Computed values

## MnIr3Al2 in P-3m1
MACE-MPA-0 (machine-learned potential) results
minimum optical phonon frequency ω_min at the Γ point (imaginary modes negative): 116.4 cm⁻¹

## Ir4Ru5 in I4/mmm
r2SCAN+SOC results
remark: doubtful: it includes the strain energy of another functional's geometry
formation energy from the elements: -0.02 eV atom⁻¹

## Sc2Se3(010) in P21/m, thickness t = 5.7 Å
DFT (r2SCAN) results
valence band maximum below the vacuum level: 5.62 eV

## LaCuIrGe2 in I-4m2, Rh substituting for Ir, 1 in 5
hybrid DFT (HSE06) results
ΔE_sub: -0.46 eV

## LiScPdSn in F-43m, (110) surface, 4.6 Å film
r2SCAN+D3(BJ) results
surface energy per unit area: 1.43 J/m²

## Sc4Ir2Rh in R-3m
r2SCAN+rVV10 results
DOS within ~0.2 eV of E_F: 0.555 states/eV per atom

## SnNiMg14 in Amm2, neutral Mg vacancy (site 4 of 7), 32-site supercell
DFT (r2SCAN) results
DOS within ~0.4 eV of E_F: 0.377 states/eV per atom

## GaInSTe in P-3m1, two-dimensional crystal, 3-layer
DFT (LDA) results
remark: doubtful
work function Φ: 5.29 eV